Calculated properties

compound & space group & case & theory & remark & formation enthalpy [eV/atom] & measured \\
\hline
SnS & Pm-3m & - & PET-MAD-S 1.6 (machine-learned potential) & - & -0.14 & SnS (Pnma): formation enthalpy -100 kJ/mol, or -0.5182 eV/atom (298 K) \\
Hg$_2$Zn$_2$S$_3$Se & R3m & - & PET-MAD-S 1.6+D3(BJ) (machine-learned potential) & - & -0.59 & - \\
MoRu$_3$Co$_2$ & P$\bar{6}$m2 & - & vdW-DF-C09 & doubtful: it includes the strain energy of another functional's geometry & 0.14 & - \\
K$_2$BiRuO$_6$ & Fm$\bar{3}$m & - & MACE-MPA-0 (machine-learned potential) & - & -1.28 & - \\
ZnAlSbS & R3m & - & PBEsol & - & -0.40 & - \\
Pb$_2$SnZnSe$_4$ & P4/mmm & - & WC & doubtful: it includes the strain energy of another functional's geometry & -0.39 & - \\
Ti$_5$Ni$_2$Si$_2$Ge$_2$ & P3m1 & - & PET-OMat-S (machine-learned potential) & - & -0.35 & - \\
Cu$_2$InGaO$_4$ & P$\bar{6}$m2 & - & LDA & - & -1.47 & - \\
CoAuInSb & P-1 & - & mBEEF & doubtful: it includes the strain energy of another functional's geometry & -0.10 & - \\
GeSb2Se4 & I-4m2 & - & r²SCAN+SOC & doubtful: it includes the strain energy of another functional's geometry & -0.14 & - \\
Mg$_2$Sc$_2$Pd$_3$Pt$_9$ & Cm & ordered Cm structure with 42% unlike-atom pairs & r2SCAN & - & -0.83 & - \\
Nb3Ti2Mo2 & R-3m & - & PET-OMAD-S (machine-learned potential) & - & -0.06 & - \\